First-principles data

Q: What does DD-PBE0 give for interstitial As at the Σ13 (510)[001] symmetric tilt grain boundary in diamond-cubic Si (charge state 0, one solute atom per 1.51 nm²) (remark: not checked against measurements)?
A: The solute trapping energy at the most stable trap site relative to an interstitial site in bulk Si, negative if trapped is -2.10 eV.